Simulation summary

Compound, Symmetry, Case, Method, Remark, Result, expt.
C1 Cd2 Ga1, P3̄1m, start: r²SCAN, G0W0 from r²SCAN, -, "G0W0 quasiparticle lifetime of electrons 2 eV above the Fermi level 15.2 fs; electron λ_inel (2 eV, G₀W₀) 11.1 nm; τ_h at 2 eV (G₀W₀) 10.8 fs; inelastic scattering length of holes at 2 eV in the G0W0 approximation 9.6 nm; electron λ_inel (5 eV, G₀W₀) 2.2 nm", -
C1 S2 Sc3, P3̄m1, -, r²SCAN, -, bulk modulus K 119 GPa, -
Be1 Ga2 O4, I4̄2d, -, "r²SCAN, Reuss's bound at 300 K", -, bulk modulus (Reuss bound) at room temperature calculated with r²SCAN 146.5 GPa, -
Cu2 S1 Si1 Te3 Zn1, Cm, -, phonons at Γ and the response to a field (r²SCAN), -, static relative permittivity supplied to AMSET 12.1; effective polar-mode energy E_po 27 meV, -
C8 Lu1 Mo4 Sc3, P3̄m1, -, linear response in r²SCAN, -, electron-phonon coupling constant λ 1.85, -
lithium niobate (LiNbO₃), Pca2₁, -, r²SCAN, -, modulus of rigidity 65 GPa; modulus of elasticity 164 GPa, "LiNbO3 (R3c): Young's modulus = 170 GPa; LiNbO3 (trigonal, R3c): shear modulus = 66.2 GPa (single crystal, 293 K, Hill average of single-crystal constants, adiabatic, resonance)"
As10 Hg1 Si5 Zn4, I4̄, -, r²SCANh, -, total magnetic moment per atom 0.00 μB/atom, -
Bi1 H1 Mn1 Sr1, P4/nmm, -, HSE06, -, maximum magnetic moment on an individual atom 4.47 Bohr magnetons; μ_0M_s 0.00 T, -
Sc3B4O, P-6m2, -, r²SCAN, -, total magnetic moment per atom 0.00 μB/atom, -
tricobalt phosphide (Co₃P), P4/nmm, -, PBEsol, the magnetic order is undecided, maximum magnetic moment on an individual atom 1.75 Bohr magnetons; μ_0M_s 0.46 T; unsigned degree of spin polarisation at E_F 31 %; energy by which FM order is favored over the best competing order 0.0 meV per magnetic atom, -
Dy1 N2 Se1 Ta1, P3m1, -, "r²SCAN with independent particles and G0W0's gap, where absorption reaches 1 per μm", "by direct transitions alone, 0.96 eV above the indirect gap", threshold energy hν for an absorption coefficient of 1 per micron 2.44 eV, -
kagome Fe3Sn2, R-3m, (01-12) surface, r²SCAN, perhaps lowered by a distortion, surface formation energy 1.12 J/m2, -